First-principles data

Formula & Space group & Functional & Result & observed \\
\hline
C₁₇H₁₁Cl₂CuN₃ & #2 & r2SCAN+rVV10 shifted to the HSE06 gap & long-wavelength refractive index 1.92; high-frequency relative permittivity 3.69; n at 589 nm 2.00; birefringence in the long-wavelength limit 0.532; refractive-index anisotropy at 589 nm 0.615; constringence 15 & - \\
BiAsO4 & I41/a & r2SCAN shifted to the HSE06 gap & long-wavelength refractive index 2.16; high-frequency relative permittivity 4.65; n at 589 nm 2.22; birefringence in the long-wavelength limit 0.025; refractive-index anisotropy at 589 nm 0.026; constringence 27 & refractive index = 2.2 (tetrarooseveltite, scheelite type, at 589 nm, mean index) \\
RbSi₂O₄(OH) & #33 & r2SCAN shifted to the HSE06 gap & long-wavelength refractive index 1.52; high-frequency relative permittivity 2.30; n at 589 nm 1.53; birefringence in the long-wavelength limit 0.031; refractive-index anisotropy at 589 nm 0.032; constringence 82 & - \\
TaVO₄ & #12 & r2SCAN+U shifted to the HSE06 gap & long-wavelength refractive index 2.04; high-frequency relative permittivity 4.18; n at 589 nm 2.10; birefringence in the long-wavelength limit 0.116; refractive-index anisotropy at 589 nm 0.135; constringence 23 & - \\
ZnMnIn₄Se₈ & #81 & r2SCAN+rVV10 shifted to the HSE06 gap & long-wavelength refractive index 2.58; high-frequency relative permittivity 6.66; n at 589 nm 2.94; birefringence in the long-wavelength limit 0.034; refractive-index anisotropy at 589 nm 0.070; absorption threshold for vertical transitions at α = 1 μm⁻¹ 2.05 eV & - \\
Ca₁₀(CO₃)(PO₄)₆ & #1 & r2SCAN shifted to the HSE06 gap & long-wavelength refractive index 1.66; high-frequency relative permittivity 2.76; n at 589 nm 1.67; birefringence in the long-wavelength limit 0.015; refractive-index anisotropy at 589 nm 0.016; constringence 72 & Ca10(CO3)(PO4)6 (apatite): refractive index = 1.65 (average index) \\
Na₂AmAtO₆ & #148 & r2SCAN shifted to the HSE06 gap & long-wavelength refractive index 2.74; high-frequency relative permittivity 7.49; n at 589 nm 3.67; birefringence in the long-wavelength limit 0.137; refractive-index anisotropy at 589 nm 1.128; absorption threshold for vertical transitions at α = 1 μm⁻¹ 1.74 eV & - \\
Cs₃NiF₇ & #127 & r2SCAN+U shifted to the HSE06 gap & long-wavelength refractive index 1.63; high-frequency relative permittivity 2.64; n at 589 nm 1.66; birefringence in the long-wavelength limit 0.003; refractive-index anisotropy at 589 nm 0.004; constringence 25 & - \\
C₂₆H₂₄N₂NiO₂S₄ & #2 & r2SCAN+rVV10 shifted to the HSE06 gap & long-wavelength refractive index 1.84; high-frequency relative permittivity 3.39; n at 589 nm 1.89; birefringence in the long-wavelength limit 0.325; refractive-index anisotropy at 589 nm 0.371; constringence 22 & - \\
NiSiO3 & C2/c & r2SCAN+U shifted to the HSE06 gap & long-wavelength refractive index 1.74; high-frequency relative permittivity 3.01; n at 589 nm 1.76; birefringence in the long-wavelength limit 0.042; refractive-index anisotropy at 589 nm 0.045; constringence 55 & - \\
MgCdZn₂S₄ & #121 & r2SCAN shifted to the HSE06 gap & long-wavelength refractive index 2.21; high-frequency relative permittivity 4.87; n at 589 nm 2.30; birefringence in the long-wavelength limit 0.004; refractive-index anisotropy at 589 nm 0.005; constringence 17 & - \\
monoclinic KPb₂Br₅ & - & r2SCAN+rVV10 shifted to the HSE06 gap & long-wavelength refractive index 2.18; high-frequency relative permittivity 4.75; n at 589 nm 2.28; birefringence in the long-wavelength limit 0.023; refractive-index anisotropy at 589 nm 0.024; constringence 16 & refractive index = 2.247 (monoclinic, at 630 nm, greatest principal value) \\
ErLuAg₂O₄ & #164 & r2SCAN shifted to the HSE06 gap & long-wavelength refractive index 2.08; high-frequency relative permittivity 4.34; n at 589 nm 2.15; birefringence in the long-wavelength limit 0.068; refractive-index anisotropy at 589 nm 0.087; constringence 22 & - \\
C₈H₁₂BrNO₃ & #1 & r2SCAN+rVV10 shifted to the HSE06 gap & long-wavelength refractive index 1.66; high-frequency relative permittivity 2.76; n at 589 nm 1.69; birefringence in the long-wavelength limit 0.161; refractive-index anisotropy at 589 nm 0.189; constringence 36 & - \\
Ti3O3N2 & Cmc21 & r2SCAN shifted to the HSE06 gap & long-wavelength refractive index 2.62; high-frequency relative permittivity 6.84; n at 589 nm 2.80; birefringence in the long-wavelength limit 0.196; refractive-index anisotropy at 589 nm 0.229; constringence 11 & - \\
Rb2PBr5 & I4mm & r2SCAN+rVV10 shifted to the HSE06 gap & long-wavelength refractive index 2.00; high-frequency relative permittivity 3.98; n at 589 nm 2.11; birefringence in the long-wavelength limit 0.270; refractive-index anisotropy at 589 nm 0.365; constringence 10 & - \\
Li₃NbO₄ & #12 & r2SCAN shifted to the HSE06 gap & long-wavelength refractive index 2.02; high-frequency relative permittivity 4.09; n at 589 nm 2.08; birefringence in the long-wavelength limit 0.260; refractive-index anisotropy at 589 nm 0.289; constringence 27 & - \\
BaNdReN₄ & #11 & r2SCAN shifted to the HSE06 gap & long-wavelength refractive index 2.37; high-frequency relative permittivity 5.60; n at 589 nm 2.48; birefringence in the long-wavelength limit 0.099; refractive-index anisotropy at 589 nm 0.105; constringence 15 & - \\
PaFe₄P₁₂ & #204 & r2SCAN shifted to the HSE06 gap & long-wavelength refractive index 4.18; high-frequency relative permittivity 17.5; n at 589 nm 4.52; absorption threshold for vertical transitions at α = 1 μm⁻¹ 1.29 eV; theoretical onset energy in excess of the band gap Eg 0.17 eV; absorption threshold for vertical transitions at α = 10 μm⁻¹ 1.38 eV & - \\
Mg4MnTe4S & I-4 & r2SCAN+rVV10 shifted to the HSE06 gap & long-wavelength refractive index 2.25; high-frequency relative permittivity 5.08; n at 589 nm 2.38; birefringence in the long-wavelength limit 0.003; refractive-index anisotropy at 589 nm 0.006; constringence 13 & - \\
Rb₃Sc(AsO₄)₂ & #164 & r2SCAN shifted to the HSE06 gap & long-wavelength refractive index 1.70; high-frequency relative permittivity 2.88; n at 589 nm 1.72; birefringence in the long-wavelength limit 0.007; refractive-index anisotropy at 589 nm 0.007; constringence 50 & - \\
Ca₃BiP & #127 & r2SCAN shifted to the HSE06 gap + SOC & long-wavelength refractive index 3.22; high-frequency relative permittivity 10.4; n at 589 nm 4.02; birefringence in the long-wavelength limit 0.087; refractive-index anisotropy at 589 nm 0.152; absorption threshold for vertical transitions at α = 1 μm⁻¹ 0.92 eV & - \\
RbK₂BAs₂ & #15 & r2SCAN+rVV10 shifted to the HSE06 gap & long-wavelength refractive index 2.21; high-frequency relative permittivity 4.90; n at 589 nm 2.51; birefringence in the long-wavelength limit 0.689; refractive-index anisotropy at 589 nm 1.107; absorption threshold for vertical transitions at α = 1 μm⁻¹ 2.66 eV & - \\
CaSeO4 & Cmce & r2SCAN shifted to the HSE06 gap & long-wavelength refractive index 1.71; high-frequency relative permittivity 2.92; n at 589 nm 1.73; birefringence in the long-wavelength limit 0.072; refractive-index anisotropy at 589 nm 0.075; constringence 57 & - \\